crystal & space group & method & ΔE$_f$ [eV per atom] \\
\hline
SnSi6C3 & R3m & rev-vdW-DF2 & 0.2 \\
cubic BaPbO3 & Pm-3m & PBEsol & -1.8 \\
La2Nb2O7 & C2/m & MACE-MPA-0 (machine-learned potential) & -3.0 \\
AlCuPd$_2$ & Fm$\bar{3}$m, cubic & SevenNet-l3i5 (machine-learned potential) & -0.6 \\